Simulation summary

According to HSE06, a substitutional Cd dopant in alpha-germanium (at the measured lattice, charge 0, spin 1, about C3v symmetry, nucleus: Ge with 4 Ge at 2.44 to 2.45 Å, 3.93 Å from the atom with the most spin, mean of 3 alike) (remark: probably depends on the cell's size; sensitive to the k-mesh; the isotropic part lacks core polarization) has a principal ⁷³Ge hyperfine value (smallest in size) of -0.27 MHz, a principal ⁷³Ge hyperfine value (middle in size) of -0.36 MHz and a principal ⁷³Ge hyperfine value (largest in size) of -2.56 MHz.